{"compound": "Ag1 As4 Ba1 Li3 Sr3", "space_group": "Cm", "method": "r2SCAN meta-GGA", "remark": "doubtful", "mean electron effective mass [m_e]": 0.42}
{"compound": "Au1 Hf1 In1", "space_group": "F4̄3m", "method": "TM", "remark": "doubtful: the gap is so narrow that the bands may be inverted", "mean electron effective mass [m_e]": 0.27}
{"compound": "Ag1 Cs1 Te1", "space_group": "P6̄m2", "method": "r2SCAN meta-GGA", "mean electron effective mass [m_e]": 0.11}
{"compound": "Al3 In4 N1 P6", "space_group": "R3m", "method": "HSE06 hybrid DFT", "mean electron effective mass [m_e]": 0.18}
{"compound": "Cs2 F3 K1", "space_group": "I4/mmm", "method": "MS1", "mean electron effective mass [m_e]": 0.70}
{"compound": "potassium nitrite (KNO₂)", "space_group": "Amm2", "method": "GGA-PBEsol", "mean electron effective mass [m_e]": 2.91}
{"compound": "S4 Si1 Sn3 Te4", "space_group": "P1", "method": "r2SCAN+D3(BJ)", "mean electron effective mass [m_e]": 0.58}
{"compound": "I6 Mg2 Mn1", "space_group": "C2/m", "method": "r2SCAN+rVV10", "remark": "doubtful", "mean electron effective mass [m_e]": 1.32}
{"compound": "Cd2 Pb1 S3", "space_group": "Imm2", "method": "MGGAC", "mean electron effective mass [m_e]": 0.65}
{"compound": "Cs1 K1 O4 Os1", "space_group": "I4̄", "method": "GGA-PBEsol", "mean electron effective mass [m_e]": 3.25}
{"compound": "LiGaTe2", "space_group": "P-4m2", "method": "MGGAC", "remark": "doubtful", "mean electron effective mass [m_e]": 0.23}
{"compound": "Cu2 S1 Se3 Si1 Zn1", "space_group": "Cm", "method": "r2SCAN meta-GGA", "mean electron effective mass [m_e]": 0.15}